Computed values

- TiLu₂MgO₆ (R-3): r2SCAN+rVV10 hole mass (harmonic mean over directions) 0.965 m_e
- AuZr₂C (P6₃/mmc), neutral Zr vacancy (V_Zr), 32-atom supercell, elemental reference states: optB88-vdW (remark: doubtful: it includes the strain energy of another functional's geometry) formation energy 4.2 eV
- AgPt₂Mo₉ (P2/m), neutral antisite Ag on the Pt sublattice (Ag_Pt), supercell of 24 atoms: r2SCAN density of states within about 0.4 eV of the Fermi level 0.708 states/eV per atom
- Ca₄BaTe₅ (C2/m): PET-OMat-S (machine-learned potential) (remark: without LO-TO splitting) highest zone-center phonon frequency 188 cm-1
- Co₂RhRb₂S₄ (Fmmm), (110)-oriented surface, slab thickness = 7.4 Å: PBEsol net magnetic moment 0.4 μB/atom
- AlGa₂Sc₂N₅ (R3m), Ti substituting for Sc (Ti_Sc) (site 2 of 2), sublattice concentration 1/8: HSE06 substitution energy 1.4 eV
- InAl5As6 (P1), neutral O interstitial, 36-atom cell, from the pure elements: HSE06 (remark: doubtful: it includes the strain energy of another functional's geometry) formation energy -1.6 eV
- Au₃RhCa₄ (R-3m), (10-10)-oriented surface, slab thickness = 7.2 Å: HSE06 work function 2.9 eV
- BiMg₄K₂Rb₂Sb₃ (I4mm): r2SCAN density 3.794 g/cm³, mean distance to the nearest neighbour 3.185 Å, lattice constant a 6.890 Å, lattice constant c 16.98 Å, mean distance from Bi to its 4 nearest neighbours 2.987 Å, mean distance from Sb to its 4 nearest neighbours 2.928 Å
- CuIrBa₂O₆ (Fm-3m), Ag substituting for Cu (Ag_Cu), sublattice concentration 1/4: r2SCAN (remark: doubtful) density of states within about 0.4 eV of the Fermi level 0.388 states/eV per atom, net spin moment of the cell 15.59 μB, largest spin moment on one atom 1.292 μB
- TlCuS (P4/nmm), sheet, 1 layer: r2SCAN+SOC (remark: doubtful: it includes the strain energy of another functional's geometry) formation energy -0.3 eV/atom
- Nb2Ru3Al (P4/mmm): MACE-MPA-0 (machine-learned potential) volume 15 Å³/atom
- BiFeO₄ (I4₁md), (110)-oriented surface, slab thickness = 4.8 Å: r2SCAN ionization energy 6.1 eV
- RhVAs, thin film exposing the (100) face, thickness ≈ 12 Å, Bi substituted for the outermost As: optB88-vdW (remark: doubtful) density of states within about 0.2 eV of the Fermi level 0.688 states/eV per atom, spin polarisation near the Fermi level 4.02 %, largest spin moment on one atom 1.219 μB
- In₂CaSr₂As₄ (C2/m), (110)-oriented surface, slab thickness = 8.1 Å: MACE-MPA-0 (machine-learned potential) surface energy 0.6 J/m2
- AuMgBa (P-6m2), neutral interstitial C atom (Cᵢ), 24-atom supercell, elemental reference states: r2SCAN (remark: doubtful) formation energy 1.6 eV
- CoRuMoTi₃ (P4mm), neutral antisite Co on the Ru sublattice (Co_Ru), supercell of 24 atoms: rMS-RPBEl density of states within about 0.4 eV of the Fermi level 0.781 states/eV per atom
- TmPd2In (Fm-3m), Cd substituting for In, 25% Cd: PBEsol density of states within about 0.4 eV of the Fermi level 2.084 states/eV per atom, spin polarisation near the Fermi level -75.24 %, net spin moment of the cell 5.994 μB, largest spin moment on one atom 1.469 μB
- ZnCuNiRh (F-43m), (110)-oriented surface, slab thickness = 6.1 Å: r2SCAN surface energy 1.8 J/m2
- Ti₄N₂PSb (P-6m2), O substituting for P (O_P), sublattice concentration 1/4: SevenNet-l3i5 (machine-learned potential) (remark: doubtful: it relaxed to a cell whose proportions differ from the given one's by over 8%) substitution energy -2.1 eV
- Ba2CuF6 (Cmce): r2SCAN formation energy -3.5 eV/atom
- WPd5Cu4 (P4/mmm), (110) surface, 7.9 Å film: r2SCAN surface energy 1.9 J/m2
- Zn₂CdS₂Te (P3m1), neutral antisite Zn on the Cd sublattice (Zn_Cd), 24-atom supercell, elemental reference states: r2SCAN+D4 formation energy -0.3 eV
- Pt₇Mg (Fm-3m), Fe substituting for Pt (Fe_Pt) (next to 12 Pt), 14.3% Fe doping: r2SCAN lattice constant a 7.813 Å, mean distance from the doped site to its 12 nearest neighbours 2.762 Å, change in volume per atom -2.025 %
- GaInPd₂Ca (P4/nmm), (100)-oriented surface, slab thickness = 8.7 Å: MS-B86bl density of states within about 0.2 eV of the Fermi level 0.474 states/eV per atom
- La3Pd2Ag (R-3c): r2SCAN+D3(BJ)-ATM density of states within about 0.4 eV of the Fermi level 0.863 states/eV per atom
- Mo₂Si₃C₅ (Cm), neutral Si vacancy (V_Si) (site 1 of 2), supercell of 30 atoms: r2SCAN density of states within about 0.4 eV of the Fermi level 0.361 states/eV per atom
- L12 PtFe₃ (Pm-3m), W substituting for Pt (W_Pt), sublattice concentration 1/8: PBEsol lattice constant a 3.660 Å, mean distance from the doped site to its 12 nearest neighbours 2.571 Å, change in volume per atom -1.111 %
- Ga₃PdCa₃Ge₂ (P31m): vdW-DF-cx density of states within about 0.4 eV of the Fermi level 0.335 states/eV per atom
- Bi₃In₃Te₂Se₄ (P1): r2SCAN bulk modulus 21 GPa
- barium titanium oxide (BaTiO₃) (C2/c), (001)-oriented surface, slab thickness = 5.9 Å: MACE-MPA-0 (machine-learned potential) surface energy 0.5 J/m2
- CoGdBC (Cc): r2SCAN (remark: doubtful) net magnetic moment 1.6 μB/atom